Calculated properties

## 4H-SiC in P63mc, In on Si's site, 4H polytype, charge 0, spin 1/2, on the hexagonal site of Si, about C1 symmetry, nucleus: C with 4 Si at 1.88 to 1.89 Å, 5.93 Å from the atom with the most spin
PBEsol on HSE06 geometries results
isotropic ¹³C hyperfine coupling a: 4.96 MHz
axial ¹³C hyperfine coupling b (A∥ = a + 2b): 7.37 MHz
net spin on the atom (in its Voronoi cell): 0.066 electrons